| Compound | Space group | System | Method | ΔH<sub>f</sub> [eV/atom] | measured |
|---|---|---|---|---|---|
| CdGaTe<sub>2</sub>I | Cm, no. 8 | - | r²SCAN+rVV10 | -0.49 | - |
| Ga<sub>3</sub>N<sub>2</sub> | I-4m2, no. 119 | - | DFT (r2SCAN) | -0.21 | - |
| RbSmGaH<sub>7</sub> | P-1, no. 2 | - | DFT (r2SCAN) | -0.38 | - |
| HfNbMn<sub>4</sub> | R3m, no. 160 | - | DFT (r2SCAN) | -0.07 | - |
| HgBeSe<sub>2</sub> | I-42d, no. 122 | - | r²SCAN+rVV10 | -0.57 | - |
| Sr<sub>2</sub>RuIO<sub>6</sub> | P-1, no. 2 | - | DFT (r2SCAN) | -1.83 | - |
| MgNiZrO4 | Pnma | - | r²SCAN+U | -2.72 | - |
| InTiN2 | P-3m1 | - | DFT (r2SCAN) | -0.73 | - |
| ZrFe<sub>5</sub>Ge | Pnma, no. 62 | - | DFT (r2SCAN) | -0.07 | - |
| CoWO3(SeO4) | Pmn21 | - | r²SCAN+U+rVV10 | -1.44 | - |
| Y<sub>2</sub>NiSiO<sub>6</sub> | P2<sub>1</sub>/c, no. 14 | - | r²SCAN+U | -3.19 | - |
| K<sub>7</sub>Ba<sub>2</sub>Ta<sub>3</sub>Se<sub>15</sub> | P2<sub>1</sub>, no. 4 | - | rev-vdW-DF2 | -1.15 | - |
| AuAl<sub>3</sub>S<sub>5</sub> | P3m1, no. 156 | no spin | r²SCAN+rVV10 | -1.00 | - |
| CrSbS<sub>3</sub> | R-3, no. 148 | - | r²SCAN+rVV10 | -0.61 | - |
| MnTcO3 | R32 | - | hybrid DFT (HSE06) | -1.71 | - |
| Al<sub>2</sub>SiO<sub>5</sub> | Pmmn, no. 59 | - | hybrid DFT (HSE06) | -3.03 | Al2SiO5 (sillimanite, Pnma): formation enthalpy -623.7 kcal/mol (298 K) |
| MgPdCu | P3, no. 143 | - | DFT (r2SCAN) | -0.45 | - |
| Co3Cu5 | P4/mmm | - | DFT (PBEsol) | 0.06 | - |
| ErYO2(SeO4) | P21/c | - | r²SCAN+rVV10 | -2.61 | - |
| CoSc<sub>2</sub>ZrO<sub>6</sub> | Ibca, no. 73 | - | r²SCAN+U | -3.35 | - |
| CaNi3Se4 | Cmcm | - | DFT (r2SCAN) | -0.78 | - |
| Pb<sub>2</sub>SnGeTe<sub>4</sub> | Imma, no. 74 | - | r²SCAN+rVV10 | -0.30 | - |
| Cu<sub>3</sub>O<sub>4</sub> | P-1, no. 2 | - | r²SCAN+rVV10 | -0.63 | - |
| HgAuTe<sub>2</sub> | P2<sub>1</sub>/c, no. 14 | - | r²SCAN+rVV10 | -0.08 | - |
| Pd<sub>7</sub>Hf<sub>2</sub>Ta<sub>2</sub>Se<sub>12</sub> | C2/m, no. 12 | no spin | r²SCAN+rVV10 | -0.69 | - |
| Cu<sub>3</sub>VO<sub>5</sub> | P4/nmm, no. 129 | - | r²SCAN+U | -1.24 | - |
| Sr<sub>3</sub>MoTe<sub>5</sub> | I4/mcm, no. 140 | - | DFT (r2SCAN) | -1.15 | - |
| BaCuFeO<sub>3</sub> | I4mm, no. 107 | - | r²SCAN+U | -1.73 | - |
| MgSe | P-62m, no. 189 | - | DFT (r2SCAN) | -1.17 | MgSe (rocksalt, Fm-3m): formation enthalpy -272.3 kJ/mol, or -1.411 eV/atom (298 K) |
| AlSi<sub>2</sub>C<sub>2</sub>N | P6<sub>3</sub>mc, no. 186 | - | DFT (r2SCAN) | -0.71 | - |
| Ti2Ni3Bi3 | P4/mmm | - | r²SCAN+rVV10 | -0.14 | - |
| ZrPtPb | F-43m | - | DFT (r2SCAN) | -0.88 | - |